Computed values

formula  system  theory  remark  result
a Si dangling bond (backed by two N and one O) near the interface of Si2N2O on Si(001)  3.5 Å into the amorphous Si2N2O from interface 1, total charge 0, reaction: Si• + HCl → Si-Cl + H  LC-ωPBE  one path at one site in one model; an end point may not be fully relaxed; the products have a lower arrangement; not checked against measurements  ΔE_FS vs. DB⁰ + HCl(g) 1.22 eV
Si dangling-bond defect backed by Ge, O and Si, one each, near the interface of HfO₂/SiO₂ on Si₀.₇₅Ge₀.₂₅(001) strained to Si  0.6 Å into the Si0.75Ge0.25 from interface 1, the upper (001) face of Si0.75Ge0.25 against SiO2, total charge 0, reaction: Si• + HCl → Si-Cl + H  r2SCAN+rVV10  one path at one site in one model; the released atom ends up bonded, not free; an end point may not be fully relaxed; the products have a lower arrangement; not checked against measurements  ΔE_FS vs. DB⁰ + HCl(g) -0.43 eV
threefold-coordinated Ga with a dangling bond, bonded to two As and one O, near the interface of Al₂O₃ on the Ga-terminated GaAs(001) surface  0.5 Å into the GaAs from interface 2, the lower cation-terminated (001) face of GaAs against Al2O3, total charge 0, reaction: among the atoms of Ga• + HCl, a step that breaks Ga-As, O-Al, O-Al and O-H and forms Ga-H, Al-O and O-Al  DFT (r2SCAN)  one path at one site in one model; an end point may not be fully relaxed; may include a change elsewhere in the stack; the path dips below its end; not checked against measurements  ΔE_FS vs. DB⁰ + HCl(g) -0.17 eV
a Ga dangling bond (backed by three N) near the interface of SiO2 on the polar faces of Al0.25Ga0.75N  0.6 Å into the Al0.25Ga0.75N from interface 1, the metal face, (0001), of Al0.25Ga0.75N against SiO2, total charge 0, reaction: Ga• + HCl → Ga-Cl + H  HISS  one path at one site in one model; the released atom ends up bonded, not free; an end point may not be fully relaxed; may include a change elsewhere in the stack; not checked against measurements  ΔE_FS vs. DB⁰ + HCl(g) -0.21 eV; total-energy change from separated reactants to separated products 0.65 eV
N3≡Ga• dangling bond near the SiO₂/GaN polar-face interfaces  0.7 Å into the GaN from interface 1, the Ga face, (0001), of GaN against SiO2, total charge 0, reaction: among the atoms of Ga• + HCl, a step that breaks O-H and forms Ga-Cl  r2SCAN+rVV10  one path at one site in one model; the products have a lower arrangement; not checked against measurements  ΔE_FS vs. DB⁰ + HCl(g) 0.20 eV
Ga dangling bond (back-bonds to two As and one O) near Al₂O₃ on In₀.₅Ga₀.₅As(001) with a cation-terminated surface  0.5 Å into the In0.5Ga0.5As from interface 2, the lower cation-terminated (001) face of In0.5Ga0.5As against Al2O3, total charge 0, reaction: Ga• + HCl → Ga-Cl + H  DFT (r2SCAN)  one path at one site in one model; the dangling bond's spin starts on another atom; the released atom ends up bonded, not free; the products have a lower arrangement; not checked against measurements  ΔE_FS vs. DB⁰ + HCl(g) -1.05 eV
a Si dangling bond (backed by three Si) near the interface of HfO2 on Si(001)  0.7 Å into the Si from interface 2, the lower (001) face of Si against HfO2, total charge 0, reaction: Si• + HCl → Si-Cl + H  HISS  one path at one site in one model; the bonds that change differ from those named; the released atom ends up bonded, not free; an end point may not be fully relaxed; the products have a lower arrangement; not checked against measurements  ΔE_FS vs. DB⁰ + HCl(g) -0.61 eV